Calculated properties

## CuAu2 [Fmmm], I4mm configuration
r2SCAN results
density of states N(E) averaged over approximately EF ± 0.4 eV: 0.272 states/eV per atom
energy per atom referenced to the I4/mmm atomic arrangement: -0.062 meV/atom